First-principles data

When Sr4NiTaO8 (Cmmm) is calculated with r²SCAN+U, the theoretical least direct gap is 0.74 eV and the theoretical band gap with spin-orbit coupling is 0.36 eV.